Relaxed structures from a DFT study of these cases:
- MoCl5 adsorbed on a full inhibitor layer of benzoic acid (bound by PhCOOH + OH* → C7H5O2* + H2O; 3.4 per nm²) on amorphous SiO2 with 4.1 OH per nm²
- the reaction [C7H5O2]* + MoCl5 → Cl* + [C7H5O2]MoCl4 at a full inhibitor layer of benzoic acid (bound by PhCOOH + OH* → C7H5O2* + H2O; 3.4 per nm²) on amorphous SiO2 with 4.1 OH per nm²
- the reaction O-H* + MoCl5 → O-MoCl4* + HCl at a full inhibitor layer of benzoic acid (bound by PhCOOH + OH* → C7H5O2* + H2O; 3.4 per nm²) on amorphous SiO2 with 4.1 OH per nm²
- MoCl5 adsorbed on a full inhibitor layer of benzoic acid (bound by PhCOOH + OH* → C7H5O2* + H2O; 3.4 per nm²), less one molecule per cell, on amorphous SiO2 with 4.1 OH per nm²
- the reaction O-H* + MoCl5 → O-MoCl4* + HCl at a full inhibitor layer of benzoic acid (bound by PhCOOH + OH* → C7H5O2* + H2O; 3.4 per nm²), less one molecule per cell, on amorphous SiO2 with 4.1 OH per nm²
- the reaction [C7H5O2]* + MoCl5 → Cl* + [C7H5O2]MoCl4 at a full inhibitor layer of benzoic acid (bound by PhCOOH + OH* → C7H5O2* + H2O; 3.4 per nm²), less one molecule per cell, on amorphous SiO2 with 4.1 OH per nm²

They can include metastable forms and reference structures, such as a clean host or a free molecule. Learned potentials proposed many of the starting structures, and made any amorphous part.

A slab (C35Cl5H32MoO65Si29, net moment 1 μB), relaxed in r2SCAN+rVV10 with the first 34 atoms held:
167
Lattice="12.0481 0 0 -0.1842 12.0409 0 0 0 30" pbc="T T F"
H 6.495 8.504 6
H 1.397 2.37 6.221
H 5.891 4.253 6.189
H 11.44 11.547 6.236
O 0.269 11.591 6.618
O 0.771 2.226 6.933
O 8.161 3.645 7.092
H 10.633 4.226 7.212
Si 6.606 3.958 7.436
Si 6.571 8.685 7.449
Si 0.771 0.764 7.654
O 7.192 10.182 7.744
H 2.94 4.14 7.884
Si 9.444 3.98 8.027
O 5.941 2.668 8.148
O 7.549 7.546 8.092
O 5.076 8.57 8.086
O 2.237 0.405 8.21
O 6.488 5.182 8.481
O 9.145 0.083 8.704
O 11.695 0.874 8.784
O 9.067 5.368 8.81
O 3.884 10.753 8.875
O 9.703 2.679 8.951
Si 7.654 6.183 8.968
Si 7.948 10.878 9.001
Si 3.326 0.06 9.346
Si 10.2 1.178 9.301
Si 4.285 9.267 9.312
O 8.806 9.659 9.647
O 2.968 8.441 9.835
O 6.863 11.426 10.101
O 5.329 9.28 10.562
O 2.308 11.819 10.685
Si 3.008 4.298 9.322
O 3.023 5.893 9.456
O 4.47 1.161 9.662
Si 5.351 2.519 9.655
O 4.37 3.744 9.987
O 1.791 3.577 10.113
O 7.313 6.472 10.515
Si 2.858 7.019 10.571
O 6.534 2.64 10.759
O 10.345 1.108 10.905
Si 9.22 9.489 11.208
O 1.414 6.77 11.269
O 10.696 10.046 11.488
Si 1.316 3.318 11.643
O 11.743 3.297 11.552
O 4.141 7.037 11.579
O 9.037 3.201 11.705
O 9.03 7.979 11.725
Si 7.125 11.488 11.722
Si 10.448 2.401 11.892
Si 7.688 7.091 11.949
Si 4.986 8.394 11.922
Si 7.6 2.481 11.957
Si 2.005 0.295 12.132
O 7.904 0.896 12.071
O 8.22 10.385 12.092
O 1.959 1.924 12.198
O 0.329 11.819 12.407
O 6.429 7.963 12.521
O 1.778 4.569 12.586
Si 1.239 6.097 12.747
Si 11.377 10.64 12.828
O 5.962 11.216 12.826
O 4.008 9.258 12.877
O 8.049 5.938 13.003
O 2.778 11.638 13.24
O 10.678 1.874 13.389
O 7.089 2.897 13.436
O 11.78 6.039 13.37
O 0.129 9.365 13.419
O 1.955 7.256 13.653
Si 3.366 10.293 13.941
O 10.299 11.306 13.872
Si 1.137 8.493 14.335
Si 10.218 0.773 14.457
O 5.568 5.412 14.541
Si 8.584 5.713 14.496
Si 5.904 11.405 14.457
O 9.199 4.228 14.596
O 6.108 0.936 14.77
Si 7.317 1.999 14.768
O 2.248 9.538 14.849
O 8.692 1.135 14.87
Si 11.337 6.459 14.879
O 9.765 6.779 14.866
O 4.525 10.754 14.949
O 7.13 10.601 15.255
C 6.082 6.016 15.446
O 0.153 7.744 15.404
H 9.449 3.892 15.481
O 1.627 4.924 15.451
H 3.499 6.422 15.454
O 7.435 6.066 15.622
O 11.274 0.972 15.695
H 1.63 0.951 15.758
H 9.112 9.11 15.753
O 11.538 5.267 16.021
O 7.033 2.906 16.122
C 0.719 4.734 16.231
C 3.963 6.889 16.311
C 5.345 6.78 16.474
C 7.072 10.759 16.615
C 1.727 0.43 16.702
H 3.878 0.397 16.664
C 9.029 9.182 16.83
C 11.269 0.378 16.92
O 9.048 3.244 17.043
C 7.834 3.314 17.114
H 2.15 7.714 17.101
O 6.239 11.481 17.119
C 2.983 0.125 17.209
H 2.929 3.669 17.177
C 3.218 7.594 17.239
H 10.657 7.844 17.231
C 0.581 0.079 17.418
C 8.051 9.992 17.401
O 10.247 0.129 17.508
H 5.154 3.595 17.501
C 0.835 3.962 17.479
C 5.977 7.369 17.572
H 7.048 7.271 17.694
C 9.885 8.467 17.658
C 2.096 3.492 17.847
H 10.808 4.09 18.004
C 11.782 3.742 18.31
C 7.131 3.911 18.264
C 5.74 4.007 18.313
C 3.845 8.174 18.342
C 2.914 11.501 18.423
C 5.22 8.057 18.508
C 0.516 11.453 18.641
C 7.951 10.099 18.791
H 3.901 11.262 18.802
C 2.254 2.815 19.047
C 9.763 8.55 19.039
H 3.26 8.731 19.062
C 1.772 11.143 19.139
H 8.982 4.382 19.243
H 7.195 10.755 19.203
H 11.66 11.187 19.177
H 3.229 2.438 19.33
C 7.903 4.454 19.296
C 5.132 4.654 19.379
H 4.055 4.767 19.4
Cl 1.133 6.485 19.447
H 5.705 8.503 19.367
C 11.944 3.051 19.501
C 8.798 9.375 19.609
H 10.42 7.969 19.676
C 1.157 2.597 19.875
H 11.087 2.863 20.137
H 1.863 10.626 20.089
C 7.29 5.087 20.364
C 5.902 5.191 20.403
H 8.712 9.449 20.687
H 1.285 2.058 20.806
H 7.894 5.512 21.157
H 5.418 5.707 21.225
Mo 0.957 6.77 21.613
Cl 10.899 5.799 21.705
Cl 3.046 7.766 21.774
Cl 0.047 8.683 22.364
Cl 1.684 5.179 23.022

A slab (C35Cl5H32MoO65Si29, net moment 1 μB), relaxed in r2SCAN+rVV10 with the first 34 atoms held:
167
Lattice="12.0481 0 0 -0.1842 12.0409 0 0 0 30" pbc="T T F"
H 6.495 8.504 6
H 1.397 2.37 6.221
H 5.891 4.253 6.189
H 11.44 11.547 6.236
O 0.269 11.591 6.618
O 0.771 2.226 6.933
O 8.161 3.645 7.092
H 10.633 4.226 7.212
Si 6.606 3.958 7.436
Si 6.571 8.685 7.449
Si 0.771 0.764 7.654
O 7.192 10.182 7.744
H 2.94 4.14 7.884
Si 9.444 3.98 8.027
O 5.941 2.668 8.148
O 7.549 7.546 8.092
O 5.076 8.57 8.086
O 2.237 0.405 8.21
O 6.488 5.182 8.481
O 9.145 0.083 8.704
O 11.695 0.874 8.784
O 9.067 5.368 8.81
O 3.884 10.753 8.875
O 9.703 2.679 8.951
Si 7.654 6.183 8.968
Si 7.948 10.878 9.001
Si 3.326 0.06 9.346
Si 10.2 1.178 9.301
Si 4.285 9.267 9.312
O 8.806 9.659 9.647
O 2.968 8.441 9.835
O 6.863 11.426 10.101
O 5.329 9.28 10.562
O 2.308 11.819 10.685
Si 3.004 4.299 9.323
O 3.004 5.893 9.462
O 4.468 1.164 9.662
Si 5.348 2.522 9.653
O 4.37 3.749 9.984
O 1.793 3.571 10.12
O 7.311 6.47 10.515
Si 2.853 7.021 10.577
O 6.532 2.645 10.756
O 10.342 1.106 10.904
Si 9.222 9.489 11.21
O 1.414 6.777 11.29
O 10.701 10.033 11.499
Si 1.317 3.314 11.65
O 11.744 3.293 11.551
O 4.142 7.035 11.576
O 9.036 3.206 11.696
O 9.024 7.979 11.726
Si 7.127 11.489 11.719
Si 10.445 2.402 11.886
Si 4.982 8.394 11.921
Si 7.6 2.487 11.951
Si 7.681 7.093 11.95
Si 2.007 0.291 12.134
O 7.897 0.9 12.071
O 8.229 10.395 12.091
O 1.962 1.92 12.206
O 0.327 11.82 12.401
O 6.426 7.968 12.522
O 1.773 4.565 12.597
Si 1.238 6.094 12.763
Si 11.387 10.635 12.833
O 5.958 11.207 12.813
O 3.998 9.252 12.874
O 8.032 5.942 13.01
O 2.773 11.628 13.247
O 10.665 1.877 13.383
O 7.096 2.907 13.431
O 11.779 6.033 13.391
O 0.157 9.369 13.421
O 1.959 7.237 13.683
Si 3.367 10.285 13.948
O 10.314 11.305 13.882
Si 1.147 8.488 14.351
Si 5.905 11.402 14.442
Si 10.218 0.774 14.453
Si 8.561 5.739 14.51
O 9.173 4.254 14.628
O 5.537 5.455 14.57
O 6.101 0.937 14.739
Si 7.318 1.993 14.753
O 8.688 1.123 14.864
Si 11.32 6.474 14.89
O 9.749 6.806 14.857
O 2.264 9.525 14.87
O 4.536 10.74 14.945
O 7.137 10.609 15.236
O 0.145 7.754 15.41
H 9.428 3.92 15.511
O 1.579 4.879 15.544
C 6.057 6.046 15.48
H 1.609 1.132 15.65
O 7.413 6.111 15.634
H 3.45 6.295 15.623
O 11.269 1.012 15.684
H 9.117 9.14 15.72
O 7.036 2.892 16.108
O 11.493 5.309 16.062
C 0.656 4.759 16.319
H 3.921 0.657 16.423
C 3.93 6.791 16.456
C 5.324 6.768 16.544
C 1.778 0.578 16.565
C 7.09 10.784 16.593
C 9.05 9.221 16.797
C 11.341 0.389 16.892
C 3.07 0.318 17
O 9.036 3.23 17.069
C 7.82 3.278 17.121
O 6.269 11.523 17.094
H 10.717 7.927 17.187
C 0.685 0.144 17.32
H 2.783 3.549 17.296
H 5.134 3.538 17.426
C 3.187 7.436 17.431
H 2.105 7.468 17.358
C 8.071 10.021 17.377
O 10.357 0.08 17.514
C 0.726 4.038 17.603
C 5.971 7.391 17.613
C 9.935 8.534 17.618
H 7.051 7.362 17.681
C 1.939 3.456 17.969
H 10.727 4.37 18.138
C 3.093 11.651 18.178
C 7.082 3.824 18.274
C 5.69 3.91 18.277
C 11.663 3.927 18.442
C 3.833 8.061 18.497
H 4.108 11.435 18.491
C 0.712 11.49 18.513
C 5.221 8.035 18.587
C 7.989 10.141 18.767
C 2.005 11.225 18.937
C 9.84 8.637 18.999
H -0.149 11.162 19.085
C 2.038 2.761 19.165
H 7.231 10.791 19.184
H 8.893 4.245 19.338
H 3.965 4.585 19.343
H 3.25 8.577 19.251
H 2.974 2.292 19.442
C 7.814 4.317 19.358
C 5.042 4.495 19.353
H 5.723 8.52 19.415
C 11.762 3.216 19.627
H 10.539 8.1 19.628
C 8.866 9.444 19.578
H 2.165 10.688 19.865
C 0.924 2.63 19.988
H 10.896 3.108 20.27
Cl 1.837 5.99 20.341
C 7.16 4.889 20.436
C 5.771 4.983 20.431
H 8.804 9.535 20.657
H 0.996 2.061 20.907
H 7.73 5.268 21.275
H 5.255 5.444 21.265
Cl 0.58 8.806 21.48
Cl 10.497 6.509 22.033
Mo 0.699 6.58 22.125
Cl 0.657 4.439 22.98
Cl 1.768 7.247 23.982

A slab (C35Cl5H32MoO65Si29, net moment 1 μB), relaxed in r2SCAN+rVV10 with the first 34 atoms held:
167
Lattice="12.0481 0 0 -0.1842 12.0409 0 0 0 30" pbc="T T F"
H 6.495 8.504 6
H 1.397 2.37 6.221
H 5.891 4.253 6.189
H 11.44 11.547 6.236
O 0.269 11.591 6.618
O 0.771 2.226 6.933
O 8.161 3.645 7.092
H 10.633 4.226 7.212
Si 6.606 3.958 7.436
Si 6.571 8.685 7.449
Si 0.771 0.764 7.654
O 7.192 10.182 7.744
H 2.94 4.14 7.884
Si 9.444 3.98 8.027
O 5.941 2.668 8.148
O 7.549 7.546 8.092
O 5.076 8.57 8.086
O 2.237 0.405 8.21
O 6.488 5.182 8.481
O 9.145 0.083 8.704
O 11.695 0.874 8.784
O 9.067 5.368 8.81
O 3.884 10.753 8.875
O 9.703 2.679 8.951
Si 7.654 6.183 8.968
Si 7.948 10.878 9.001
Si 3.326 0.06 9.346
Si 10.2 1.178 9.301
Si 4.285 9.267 9.312
O 8.806 9.659 9.647
O 2.968 8.441 9.835
O 6.863 11.426 10.101
O 5.329 9.28 10.562
O 2.308 11.819 10.685
Si 3.001 4.296 9.325
O 2.989 5.889 9.476
O 4.47 1.164 9.664
Si 5.352 2.522 9.658
O 4.37 3.75 9.984
O 1.79 3.56 10.112
O 7.296 6.48 10.507
Si 2.843 7.025 10.584
O 6.53 2.646 10.773
O 10.338 1.099 10.905
Si 9.22 9.483 11.207
O 1.404 6.801 11.302
O 11.739 3.284 11.549
O 10.703 10.021 11.478
Si 1.31 3.314 11.643
O 4.135 7.038 11.581
O 9.041 3.19 11.724
O 9.019 7.974 11.722
Si 7.125 11.483 11.722
Si 10.451 2.385 11.9
Si 7.674 7.092 11.942
Si 4.979 8.396 11.92
Si 7.6 2.477 11.97
Si 2 0.299 12.127
O 7.898 0.89 12.074
O 8.227 10.387 12.092
O 1.964 1.926 12.203
O 0.317 11.83 12.372
O 6.419 7.964 12.526
O 1.758 4.574 12.578
Si 1.217 6.096 12.766
Si 11.402 10.624 12.803
O 5.96 11.206 12.824
O 3.997 9.259 12.872
O 8.021 5.924 12.981
O 2.751 11.629 13.247
O 10.701 1.85 13.394
O 11.751 6.057 13.38
O 0.202 9.368 13.366
O 7.11 2.878 13.462
O 1.957 7.214 13.704
Si 3.356 10.289 13.94
O 10.332 11.276 13.862
Si 1.151 8.485 14.337
Si 10.249 0.738 14.455
Si 8.54 5.754 14.49
Si 5.902 11.394 14.454
O 5.572 5.193 14.59
O 9.158 4.283 14.662
O 6.134 0.917 14.787
Si 7.355 1.969 14.781
O 9.707 6.849 14.832
O 8.723 1.091 14.865
Si 11.276 6.506 14.875
O 2.264 9.522 14.869
O 4.512 10.764 14.945
O 7.136 10.59 15.246
O 1.455 4.747 15.435
C 6.023 5.954 15.406
O 0.109 7.789 15.38
H 9.326 4 15.598
O 7.356 6.169 15.565
O 11.28 0.9 15.718
H 3.406 5.798 15.678
H 9.312 9.375 15.738
H 1.595 0.477 15.902
O 11.452 5.37 16.068
O 7.157 2.793 16.189
C 0.591 4.758 16.286
C 5.205 6.756 16.344
C 3.823 6.535 16.35
C 7.078 10.753 16.601
C 9.254 9.492 16.813
C 1.592 0.212 16.951
C 11.156 0.638 17.048
H 3.506 11.78 17.013
O 9.074 3.51 17.115
O 6.158 11.359 17.111
C 7.947 3.066 17.239
H 2.715 3.485 17.195
H 1.946 7.074 17.237
C 3.015 7.248 17.218
C 5.772 7.695 17.197
H 6.843 7.85 17.195
H 11.098 8.475 17.205
C 8.173 10.162 17.384
O 10.1 0.689 17.625
C 0.732 4.172 17.628
C 10.247 8.979 17.639
C 2.582 11.85 17.575
C 0.399 0.274 17.676
H 5.748 1.568 17.808
C 1.943 3.555 17.951
C 3.577 8.195 18.072
C 4.955 8.421 18.06
H 10.832 4.747 18.316
C 7.324 2.829 18.55
C 11.765 4.272 18.583
C 6.194 2.021 18.683
H 2.937 8.773 18.727
H 5.391 9.188 18.685
C 8.095 10.315 18.773
C 2.562 11.507 18.923
C 10.158 9.12 19.019
C 0.207 11.982 19.032
C 2.136 3.05 19.226
Cl 4.831 5.147 19.164
H 7.259 10.863 19.189
H 3.476 11.171 19.403
H 3.075 2.573 19.479
H 8.784 4.039 19.545
C 9.08 9.789 19.588
H 11.318 12.037 19.572
C 7.914 3.408 19.676
H 10.94 8.712 19.651
C 1.378 11.575 19.653
C 5.679 1.777 19.949
C 11.963 3.754 19.853
H 4.819 1.127 20.06
C 1.124 3.148 20.176
H 11.179 3.827 20.597
Cl 6.986 7.029 20.676
H 9.009 9.901 20.663
H 1.369 11.304 20.702
Cl 2.385 6.439 20.847
Mo 4.691 6.685 20.761
C 7.372 3.189 20.931
C 6.259 2.364 21.068
H 1.282 2.753 21.173
Cl 4.429 8.886 21.297
H 7.809 3.663 21.801
H 5.841 2.182 22.051
Cl 4.905 5.533 22.667

A slab (C35H32O65Si29), relaxed in r2SCAN+rVV10 with the first 34 atoms held:
161
Lattice="12.0481 0 0 -0.1842 12.0409 0 0 0 30" pbc="T T F"
H 6.495 8.504 6
H 1.397 2.37 6.221
H 5.891 4.253 6.189
H 11.44 11.547 6.236
O 0.269 11.591 6.618
O 0.771 2.226 6.933
O 8.161 3.645 7.092
H 10.633 4.226 7.212
Si 6.606 3.958 7.436
Si 6.571 8.685 7.449
Si 0.771 0.764 7.654
O 7.192 10.182 7.744
H 2.94 4.14 7.884
Si 9.444 3.98 8.027
O 5.941 2.668 8.148
O 7.549 7.546 8.092
O 5.076 8.57 8.086
O 2.237 0.405 8.21
O 6.488 5.182 8.481
O 9.145 0.083 8.704
O 11.695 0.874 8.784
O 9.067 5.368 8.81
O 3.884 10.753 8.875
O 9.703 2.679 8.951
Si 7.654 6.183 8.968
Si 7.948 10.878 9.001
Si 3.326 0.06 9.346
Si 10.2 1.178 9.301
Si 4.285 9.267 9.312
O 8.806 9.659 9.647
O 2.968 8.441 9.835
O 6.863 11.426 10.101
O 5.329 9.28 10.562
O 2.308 11.819 10.685
Si 2.999 4.296 9.323
O 2.987 5.889 9.474
O 4.469 1.164 9.663
Si 5.349 2.523 9.658
O 4.367 3.75 9.983
O 1.786 3.556 10.105
O 7.306 6.471 10.514
Si 2.842 7.025 10.583
O 6.523 2.648 10.778
O 10.334 1.101 10.904
Si 9.219 9.482 11.208
O 1.403 6.801 11.298
O 11.733 3.289 11.541
O 10.703 10.019 11.48
Si 1.305 3.315 11.635
O 4.135 7.036 11.579
O 9.033 3.197 11.715
O 9.016 7.976 11.729
Si 7.127 11.485 11.72
Si 10.442 2.392 11.891
Si 4.975 8.396 11.919
Si 7.595 2.481 11.973
Si 7.672 7.091 11.952
Si 1.998 0.299 12.127
O 7.894 0.895 12.076
O 8.232 10.393 12.092
O 1.955 1.926 12.2
O 0.317 11.826 12.374
O 6.415 7.969 12.524
O 1.755 4.574 12.567
Si 1.217 6.098 12.763
Si 11.402 10.621 12.805
O 5.959 11.203 12.817
O 3.987 9.262 12.862
O 8.007 5.941 13.015
O 2.751 11.635 13.248
O 10.685 1.859 13.385
O 11.75 6.063 13.372
O 0.194 9.365 13.374
O 7.115 2.883 13.468
O 1.959 7.219 13.695
Si 3.353 10.29 13.937
O 10.334 11.278 13.865
Si 1.153 8.484 14.338
Si 10.248 0.742 14.445
Si 5.899 11.392 14.445
Si 8.534 5.767 14.523
O 9.147 4.292 14.677
O 5.593 5.18 14.726
O 6.124 0.919 14.772
Si 7.354 1.962 14.78
O 9.719 6.849 14.848
O 8.721 1.076 14.865
Si 11.286 6.502 14.873
O 2.262 9.524 14.867
O 4.515 10.756 14.936
O 7.129 10.592 15.244
O 1.492 4.814 15.368
O 0.12 7.781 15.387
C 6.05 5.951 15.531
H 9.348 3.974 15.592
O 7.388 6.196 15.63
H 1.658 0.806 15.748
O 11.305 0.942 15.684
H 3.429 5.936 15.719
H 9.248 9.3 15.75
O 11.483 5.351 16.056
O 7.204 2.764 16.211
C 0.649 4.784 16.238
C 3.866 6.599 16.452
C 5.255 6.733 16.501
C 7.072 10.774 16.597
H 3.865 0.179 16.707
C 1.732 0.448 16.768
C 9.213 9.458 16.82
C 11.277 0.604 16.996
O 9.21 3.289 17.07
H 2.874 3.669 17.07
O 6.169 11.408 17.102
C 8.089 2.84 17.225
H 11.034 8.402 17.217
C 2.966 0.105 17.303
H 1.995 7.218 17.297
C 3.074 7.317 17.334
C 5.845 7.592 17.43
C 8.162 10.178 17.384
C 0.576 0.326 17.542
H 6.922 7.69 17.459
O 10.253 0.531 17.628
C 0.859 4.194 17.57
C 10.207 8.947 17.646
H 5.566 2.036 17.895
C 2.123 3.67 17.851
H 10.942 4.614 18.324
C 3.662 8.176 18.257
C 5.045 8.314 18.303
C 7.592 2.372 18.528
C 11.918 4.213 18.556
C 2.863 11.671 18.607
C 6.263 1.996 18.723
C 8.115 10.39 18.766
H 3.037 8.748 18.933
C 0.483 11.918 18.861
H 5.504 8.993 19.013
C 10.15 9.147 19.02
H 3.829 11.372 18.997
C 2.399 3.178 19.114
H 7.304 10.983 19.171
H 3.382 2.783 19.334
H 9.545 2.533 19.382
C 1.715 11.567 19.39
H 11.619 11.834 19.44
C 8.512 2.279 19.576
C 9.103 9.871 19.582
H 10.932 8.742 19.653
C 0.153 3.708 19.817
C 5.856 1.555 19.974
H 4.826 1.259 20.133
C 1.415 3.194 20.097
H 1.78 11.2 20.408
H 11.439 3.725 20.587
H 9.067 10.04 20.652
C 8.1 1.829 20.818
C 6.768 1.474 21.019
H 1.637 2.805 21.084
H 8.813 1.745 21.629
H 6.44 1.127 21.993

A slab (C35H32O65Si29), relaxed in r2SCAN+rVV10 with the first 34 atoms held:
161
Lattice="12.0481 0 0 -0.1842 12.0409 0 0 0 30" pbc="T T F"
H 6.495 8.504 6
H 1.397 2.37 6.221
H 5.891 4.253 6.189
H 11.44 11.547 6.236
O 0.269 11.591 6.618
O 0.771 2.226 6.933
O 8.161 3.645 7.092
H 10.633 4.226 7.212
Si 6.606 3.958 7.436
Si 6.571 8.685 7.449
Si 0.771 0.764 7.654
O 7.192 10.182 7.744
H 2.94 4.14 7.884
Si 9.444 3.98 8.027
O 5.941 2.668 8.148
O 7.549 7.546 8.092
O 5.076 8.57 8.086
O 2.237 0.405 8.21
O 6.488 5.182 8.481
O 9.145 0.083 8.704
O 11.695 0.874 8.784
O 9.067 5.368 8.81
O 3.884 10.753 8.875
O 9.703 2.679 8.951
Si 7.654 6.183 8.968
Si 7.948 10.878 9.001
Si 3.326 0.06 9.346
Si 10.2 1.178 9.301
Si 4.285 9.267 9.312
O 8.806 9.659 9.647
O 2.968 8.441 9.835
O 6.863 11.426 10.101
O 5.329 9.28 10.562
O 2.308 11.819 10.685
Si 2.999 4.296 9.325
O 2.985 5.889 9.477
O 4.469 1.164 9.663
Si 5.348 2.523 9.655
O 4.367 3.75 9.983
O 1.788 3.568 10.119
O 7.324 6.458 10.523
Si 2.851 7.028 10.582
O 6.532 2.651 10.76
O 10.341 1.104 10.906
Si 9.216 9.476 11.205
O 1.405 6.827 11.297
O 10.706 10.017 11.442
O 11.739 3.299 11.551
O 4.14 7.036 11.578
O 9.04 3.199 11.708
Si 1.311 3.323 11.651
O 9.027 7.97 11.738
Si 7.124 11.484 11.722
Si 10.45 2.398 11.891
Si 4.99 8.389 11.923
Si 7.599 2.487 11.957
Si 7.69 7.073 11.964
Si 2.007 0.306 12.127
O 7.889 0.899 12.072
O 8.228 10.388 12.086
O 1.962 1.932 12.203
O 0.324 11.831 12.374
O 6.434 7.961 12.518
O 1.753 4.594 12.579
Si 1.21 6.115 12.748
Si 11.394 10.627 12.767
O 5.958 11.204 12.823
O 4.007 9.25 12.88
O 8.04 5.922 13.032
O 2.766 11.633 13.237
O 0.184 9.367 13.344
O 10.692 1.866 13.389
O 7.108 2.922 13.439
O 11.754 6.083 13.382
O 1.949 7.209 13.72
O 10.291 11.275 13.789
Si 3.368 10.296 13.933
Si 1.138 8.501 14.319
Si 10.203 0.722 14.399
Si 8.554 5.701 14.539
O 5.417 5.798 14.542
Si 5.891 11.417 14.451
O 6.108 0.947 14.75
O 9.191 4.224 14.679
O 8.693 1.103 14.823
Si 7.325 2.002 14.761
O 2.247 9.543 14.847
Si 11.295 6.514 14.892
O 9.715 6.8 14.902
O 4.515 10.765 14.952
O 7.15 10.66 15.248
H 9.753 3.983 15.431
O 0.108 7.817 15.381
O 1.306 4.104 15.508
C 6.041 6.249 15.464
O 7.379 6.021 15.635
O 11.219 0.709 15.695
H 3.522 6.945 15.707
H 9.316 9.366 15.799
H 1.235 11.954 15.932
O 11.561 5.358 16.015
O 7.29 2.839 16.161
C 0.745 4.811 16.3
C 5.484 7.116 16.527
C 4.118 7.396 16.492
C 11.506 1.648 16.608
C 7.215 11.003 16.569
C 9.483 9.891 16.732
O 10.834 2.649 16.764
O 5.137 3.023 16.801
C 1.597 0.387 16.889
H 11.434 9.067 17.047
C 6.299 2.922 17.09
O 6.284 11.546 17.122
H 3.151 4.233 17.238
C 8.5 10.738 17.242
H 3.306 11.463 17.202
C 0.67 1.309 17.384
C 3.558 8.235 17.443
H 2.497 8.452 17.417
C 10.672 9.728 17.434
H 7.348 7.47 17.537
C 6.287 7.681 17.522
C 2.747 0.1 17.607
C 1.272 5.204 17.621
H 8.906 2.992 17.936
C 2.579 4.827 17.942
H 11.56 6.264 18.256
C 4.359 8.8 18.428
C 8.717 11.42 18.445
C 6.826 2.896 18.476
C 0.523 5.975 18.514
C 5.722 8.523 18.468
C 0.895 1.932 18.61
C 10.894 10.426 18.616
C 8.193 2.938 18.748
H 8.123 0.033 18.817
C 2.953 0.704 18.844
H 0.178 2.66 18.972
C 3.134 5.237 19.144
H 11.841 10.317 19.134
C 9.915 11.276 19.122
H 6.348 8.98 19.226
H 3.921 9.469 19.161
C 2.027 1.614 19.346
H 4.853 2.757 19.279
H 3.852 0.474 19.405
H 4.161 4.982 19.375
C 5.907 2.802 19.522
C 1.08 6.365 19.723
C 2.387 6.001 20.035
H 10.089 11.828 20.038
C 8.633 2.897 20.065
H 2.197 2.093 20.304
H 9.696 2.935 20.275
H 0.501 6.964 20.416
C 6.352 2.751 20.833
H 2.83 6.326 20.969
C 7.717 2.802 21.106
H 5.638 2.672 21.645
H 8.064 2.766 22.132
